DFT results

| formula | space group | case | theory | remark | result |
|---|---|---|---|---|---|
| Ti3Cu2Ga intermetallic | P4/mmm | (110) surface, 5.9 Å thick layer | HSE06 | - | D(E) averaged from about 0.2 eV below to about 0.2 eV above EF 0.639 states/eV per atom |
| NiSb2 (nickel antimonide) | Pa-3 | (001) surface, 12.4 Å thick layer | HSE06 | - | D(E) averaged from about 0.2 eV below to about 0.2 eV above EF 0.263 states/eV per atom |
| PdAu4Ag3 intermetallic | - | (100) thin film, film thickness ca. 10 Å, Miller indices {110} in the underlying tetragonal lattice, Li substitution at the outermost Ag positions | r²SCAN | - | D(E) averaged from about 0.2 eV below to about 0.2 eV above EF 0.254 states/eV per atom |
| WV3Se8 (tungsten vanadium selenide) | Cm | nanosheet, 1-layer slab | r²SCAN+rVV10 | - | D(E) averaged from about 0.2 eV below to about 0.2 eV above EF 0.237 states/eV per atom; spin polarization P close to the Fermi level 1.43 %; largest atomic spin magnetic moment 1.202 μ_B |
| Ti5In intermetallic | Amm2 | (010) surface, 7.3 Å thick layer | PBEsol | - | D(E) averaged from about 0.2 eV below to about 0.2 eV above EF 1.491 states/eV per atom |
| Sc2RuAl3 intermetallic | P6_3/mmc | (10-10) surface, 4.6 Å thick layer | PBEsol | - | D(E) averaged from about 0.2 eV below to about 0.2 eV above EF 0.756 states/eV per atom |
| La2GaAl2Ge | P-6m2 | (11-20) surface, 8.6 Å film | PBEsol | - | D(E) averaged from about 0.2 eV below to about 0.2 eV above EF 0.814 states/eV per atom |
| YZr2Ga intermetallic | Cmcm | (110) surface, 4.2 Å thick layer | SCAN+rVV10 | doubtful | D(E) averaged from about 0.2 eV below to about 0.2 eV above EF 1.361 states/eV per atom |